Compound; Symmetry; Case; Functional; Result
AlV14N15; R3m; -; DFT-r2SCAN; "mass density 6.21 g/cc; ΔE vs. competing phases 23 meV atom⁻¹; cohesive energy Ec 6.04 eV atom⁻¹; density of states at the Fermi energy 0.09 per eV per atom"
HfTaMoSe6; P-1; -; r²SCAN+rVV10; "mass density 7.42 g/cc; ΔE vs. competing phases 47 meV atom⁻¹; cohesive energy Ec 5.17 eV atom⁻¹"
NaTiHg; Pbcm; -; DFT-r2SCAN; "mass density 6.69 g/cc; ΔE vs. competing phases 54 meV atom⁻¹; cohesive energy Ec 2.21 eV atom⁻¹; density of states at the Fermi energy 0.60 per eV per atom"
Mn2Sc2Se5; P2/c; -; r²SCAN+rVV10; "mass density 5.00 g/cc; ΔE vs. competing phases 18 meV atom⁻¹; cohesive energy Ec 4.70 eV atom⁻¹"
SrYO2; Pca21; -; r²SCAN+rVV10; "mass density 4.16 g/cc; ΔE vs. competing phases 96 meV atom⁻¹; cohesive energy Ec 6.13 eV atom⁻¹; density of states at the Fermi energy 0.14 per eV per atom"
HoMnPS; P-3m1; -; r²SCAN+rVV10; "mass density 5.43 g/cc; ΔE vs. competing phases 112 meV atom⁻¹"
Ba2Zn11Mn2As2Te6Se6; P-4m2; -; r²SCAN+rVV10; "mass density 5.62 g/cc; ΔE vs. competing phases 33 meV atom⁻¹; cohesive energy Ec 3.13 eV atom⁻¹"
Mg2CoSe3; Cm; -; r²SCAN+rVV10; "mass density 4.66 g/cc; ΔE vs. competing phases 30 meV atom⁻¹; cohesive energy Ec 3.84 eV atom⁻¹; density of states at the Fermi energy 0.05 per eV per atom"
VSeF2; P21/c; -; r²SCAN+U+rVV10; "mass density 4.12 g/cc; ΔE vs. competing phases 118 meV atom⁻¹"
La2FeTe4; I4/mmm; -; r²SCAN+rVV10; "mass density 6.92 g/cc; ΔE vs. competing phases 87 meV atom⁻¹; cohesive energy Ec 4.66 eV atom⁻¹; density of states at the Fermi energy 0.28 per eV per atom"
Cu2MoTe4; P3m1; no spin; r²SCAN+rVV10; "mass density 7.08 g/cc; cohesive energy Ec 3.60 eV atom⁻¹; density of states at the Fermi energy 0.238 per eV per atom"
SrAcFeTaO6; P-1; -; r²SCAN+U; "mass density 8.07 g/cc; ΔE vs. competing phases -12 meV atom⁻¹"
MgZnO2; P3m1; -; DFT-r2SCAN; "mass density 4.28 g/cc; ΔE vs. competing phases 53 meV atom⁻¹; cohesive energy Ec 4.47 eV atom⁻¹"
Na10Ni7Al12O36; C2/m; -; DFT-r2SCAN; "mass density 3.92 g/cc; ΔE vs. competing phases 13 meV atom⁻¹; cohesive energy Ec 5.20 eV atom⁻¹"
LaNbS4; P-1; -; r²SCAN+rVV10; "mass density 4.60 g/cc; ΔE vs. competing phases 58 meV atom⁻¹; density of states at the Fermi energy 0.27 per eV per atom"
Y3AcAu4Sn4; P-43m; -; DFT-r2SCAN; "mass density 9.17 g/cc; ΔE vs. competing phases 50 meV atom⁻¹; cohesive energy Ec 4.46 eV atom⁻¹"